First-principles data

Task: estimate the r2SCAN result for rhombohedral SnGeSeTe (space group R3m) (remark: doubtful: it includes the strain energy of another functional's geometry).
Answer: heat of formation -0.2 eV per atom

Q: What does PBEsol give for Cd2ZnSTe2 (space group P3m1)?
A: The heat of formation is -0.4 eV per atom.

Q: What does optB88-vdW give for In2SeS (space group P63mc) (remark: doubtful: it includes the strain energy of another functional's geometry)?
A: The heat of formation is -0.5 eV per atom.

Task: estimate the rev-vdW-DF2 result for a freestanding sheet of monoclinic Hf2ZrTaSe8 (space group C2/m) (1 layer) (remark: doubtful: it includes the strain energy of another functional's geometry).
Answer: heat of formation -1.1 eV per atom

Q: What does PET-MAD-S 1.6+D3(BJ) (machine-learned potential) give for rhombohedral BiSb3Se2Te4 (space group R3m)?
A: The heat of formation is -0.2 eV per atom.

Task: estimate the PBE result for orthorhombic PtSn4 (space group Ccce).
Answer: heat of formation -0.2 eV per atom

Task: estimate the PBEsol result for cubic PtHgSn (space group F-43m).
Answer: heat of formation -0.3 eV per atom

Task: estimate the LDA result for TiSnSe4 (space group P2/m).
Answer: heat of formation -0.7 eV per atom

Q: What does PBE give for triclinic MgGe2O5 (space group P-1)?
A: The heat of formation is -1.9 eV per atom.

Q: What does LDA give for monoclinic WMoTeSSe2 (space group Pm) (remark: doubtful: it includes the strain energy of another functional's geometry)?
A: The heat of formation is -0.6 eV per atom.

Q: What does r2SCAN give for trigonal Ge3Sn (space group P3m1)?
A: The heat of formation is 0.1 eV per atom.

Task: estimate the PBEsol result for trigonal SnHf2TiO8 (space group P3m1).
Answer: heat of formation -2.7 eV per atom

Q: What does r2SCAN+D3(BJ) give for Bi3SbSe3Te3 (space group Cm) (remark: doubtful: it includes the strain energy of another functional's geometry)?
A: The heat of formation is -0.3 eV per atom.

Task: estimate the MACE-MPA-0 (machine-learned potential) result for Ta2WMoP4 (space group Cm).
Answer: heat of formation -0.7 eV per atom

When In2S3 (I41/amd) is measured, the formation enthalpy is -355.8 kJ/mol (298 K).
Q: What does PBE give for orthorhombic indium sulfide (space group Imm2)?
A: The heat of formation is -0.5 eV per atom.

Q: What does r2SCAN+D3(BJ) give for MoTeSe (space group C2/m)?
A: The heat of formation is -0.5 eV per atom.

Q: What does PET-MAD-S 1.6 (machine-learned potential) give for rhombohedral LaYGeI2 (space group R3m) (remark: doubtful: it includes the strain energy of another functional's geometry)?
A: The heat of formation is -1.6 eV per atom.

Task: estimate the optB88-vdW result for tetragonal SrCo2As2 (space group I4/mmm) (remark: doubtful: it includes the strain energy of another functional's geometry).
Answer: heat of formation -0.6 eV per atom

Q: What does TPSS give for ZrVTeS7 (space group P1) (remark: doubtful: it includes the strain energy of another functional's geometry)?
A: The heat of formation is -0.6 eV per atom.

Task: estimate the PBEsol result for monoclinic Si3Ge3N8 (space group Pm).
Answer: heat of formation -0.7 eV per atom

Q: What does revTPSS give for cubic CsRbSnBr6 (space group F-43m)?
A: The heat of formation is -1.4 eV per atom.

Task: estimate the LDA result for orthorhombic Fe2Pt3Ni3 (space group Pmm2) (remark: doubtful: it includes the strain energy of another functional's geometry).
Answer: heat of formation -0.1 eV per atom

Experiment gives SbI3 (R-3) a formation enthalpy of -23 kcal/mol (BiI3 type, 298 K).
Task: estimate the PET-MAD-S 1.6+D3(BJ) (machine-learned potential) result for rhombohedral SbI3 (space group R-3).
Answer: heat of formation -0.7 eV per atom

Q: What does LDA give for orthorhombic RuAsP (space group Pmn21) (remark: doubtful: it includes the strain energy of another functional's geometry)?
A: The heat of formation is -0.6 eV per atom.

Q: What does PBEsol give for monoclinic PdSeS (space group P21/c)?
A: The heat of formation is -0.3 eV per atom.

Task: estimate the PET-MAD-S 1.6 (machine-learned potential) result for orthorhombic WMo3 (space group Cmmm).
Answer: heat of formation 0.0 eV per atom

Task: estimate the PBE+D3(BJ) result for a freestanding sheet of monoclinic NbTaO4 (space group Cm) (1 layer).
Answer: heat of formation -2.2 eV per atom

Task: estimate the PBEsol result for orthorhombic NbWO4 (space group Cmmm).
Answer: heat of formation -2.3 eV per atom

Q: What does PBE give for trigonal TiW2 (space group P-3m1) (remark: doubtful: it includes the strain energy of another functional's geometry)?
A: The heat of formation is -0.1 eV per atom.

Q: What does PBEsol give for orthorhombic LaWB4 (space group Cmmm)?
A: The heat of formation is -0.5 eV per atom.

Task: estimate the PBEsol+D3(BJ) result for tetragonal NaInTe2 (space group I4/mcm) (remark: doubtful: it includes the strain energy of another functional's geometry).
Answer: heat of formation -0.6 eV per atom

Q: What does SevenNet-l3i5 (machine-learned potential) give for TaNi3 (space group Pmmn)?
A: The heat of formation is -0.4 eV per atom.